Simulation summary

At the r2SCAN+rVV10 level, the reaction O-H* + Ru(acac)2(CO)2 → O-Ru(acac)(CO)2* + Hacac (Ru(acac)2(CO)2 = bis(acetylacetonato)dicarbonylruthenium) at a full inhibitor layer of (dimethylamino)trimethylsilane (bound by SiMe3(NMe2) + H* → SiC3H9* + C2H7N; 2.8 per nm²), less one molecule per cell, on amorphous SiO2 with 4.1×10¹⁴ OH/cm² (A = 1.45 nm² per cell) (remark: one patch of a glass that a learned potential made; the slab has a lower form) shows a transition-state H-O distance of the reacting pairs, shorter of the two of 1.15 Å, a longer forming-or-breaking H-O distance at the TS of 1.26 Å, a shortest reacting Ru–O bond distance in the transition-state structure, of 3 of 2.11 Å and a reacting Ru-O distance at the transition state, longest of 3 of 3.53 Å.